{"formula": "PbTe", "sg": "Pm-3m", "xc": "r2SCAN+rVV10", "mean Bader basin volume (Pb) [Å³]": 26.5, "mean Bader basin volume (Te) [Å³]": 35.6}
{"formula": "CuC2S2O6F6", "sg": "P-1", "xc": "r2SCAN+rVV10", "mean Bader basin volume (Cu) [Å³]": 8.9, "mean Bader basin volume (C) [Å³]": 3.2, "mean Bader basin volume (S) [Å³]": 4.9, "mean Bader basin volume (O) [Å³]": 14.8, "mean Bader basin volume (F) [Å³]": 15.3}
{"formula": "Ba3Ag2Au", "sg": "Cmmm", "xc": "DFT (r2SCAN)", "mean Bader basin volume (Ba) [Å³]": 29.2, "mean Bader basin volume (Ag) [Å³]": 36.8, "mean Bader basin volume (Au) [Å³]": 38.0}
{"formula": "Li₂CaOsO₆", "sg": "No. 14", "xc": "DFT (r2SCAN)", "mean Bader basin volume (Li) [Å³]": 3.2, "mean Bader basin volume (Ca) [Å³]": 11.8, "mean Bader basin volume (Os) [Å³]": 8.7, "mean Bader basin volume (O) [Å³]": 13.9}
{"formula": "La₂AuGa₇", "sg": "No. 115", "xc": "DFT (r2SCAN)", "mean Bader basin volume (La) [Å³]": 23.1, "mean Bader basin volume (Au) [Å³]": 24.7, "mean Bader basin volume (Ga) [Å³]": 18.9}
{"formula": "RuMo2Se4", "sg": "P-1", "xc": "DFT (r2SCAN)", "mean Bader basin volume (Ru) [Å³]": 14.7, "mean Bader basin volume (Mo) [Å³]": 13.5, "mean Bader basin volume (Se) [Å³]": 27.6}
{"formula": "KPt₄Ge₄", "sg": "No. 97", "xc": "DFT (r2SCAN)", "mean Bader basin volume (K) [Å³]": 20.2, "mean Bader basin volume (Pt) [Å³]": 24.9, "mean Bader basin volume (Ge) [Å³]": 14.6}
{"formula": "Hf2RhZn", "sg": "P4/mmm", "xc": "DFT (r2SCAN)", "mean Bader basin volume (Hf) [Å³]": 14.7, "mean Bader basin volume (Rh) [Å³]": 21.9, "mean Bader basin volume (Zn) [Å³]": 18.6}
{"formula": "Nb₃MoGa", "sg": "No. 74", "xc": "DFT (r2SCAN)", "mean Bader basin volume (Nb) [Å³]": 16.3, "mean Bader basin volume (Mo) [Å³]": 18.7, "mean Bader basin volume (Ga) [Å³]": 16.7}
{"formula": "MnAl2SeS3", "sg": "P1", "xc": "DFT (r2SCAN)", "mean Bader basin volume (Mn) [Å³]": 14.4, "mean Bader basin volume (Al) [Å³]": 5.5, "mean Bader basin volume (Se) [Å³]": 35.9, "mean Bader basin volume (S) [Å³]": 32.4}
{"formula": "Pd₃Au₂Sn₂", "sg": "No. 166", "xc": "DFT (r2SCAN)", "mean Bader basin volume (Pd) [Å³]": 16.6, "mean Bader basin volume (Au) [Å³]": 20.4, "mean Bader basin volume (Sn) [Å³]": 17.1}
{"formula": "Rh₆PdPt", "sg": "No. 12", "xc": "DFT (r2SCAN)", "mean Bader basin volume (Rh) [Å³]": 13.8, "mean Bader basin volume (Pd) [Å³]": 13.9, "mean Bader basin volume (Pt) [Å³]": 15.6}
{"formula": "TiCoP", "sg": "No. 62", "xc": "DFT (r2SCAN)", "mean Bader basin volume (Ti) [Å³]": 9.2, "mean Bader basin volume (Co) [Å³]": 11.1, "mean Bader basin volume (P) [Å³]": 15.6}
{"formula": "Sc3ZrCo2", "sg": "Pmc21", "xc": "DFT (r2SCAN)", "mean Bader basin volume (Sc) [Å³]": 12.5, "mean Bader basin volume (Zr) [Å³]": 17.8, "mean Bader basin volume (Co) [Å³]": 27.0}
{"formula": "HoCr₆Ge₆", "sg": "No. 38", "xc": "DFT (r2SCAN)", "mean Bader basin volume (Ho) [Å³]": 15.6, "mean Bader basin volume (Cr) [Å³]": 12.1, "mean Bader basin volume (Ge) [Å³]": 19.3}
{"formula": "Ba₃O₂Br₂", "sg": "No. 12", "xc": "r2SCAN+rVV10", "mean Bader basin volume (Ba) [Å³]": 28.0, "mean Bader basin volume (O) [Å³]": 19.1, "mean Bader basin volume (Br) [Å³]": 42.4}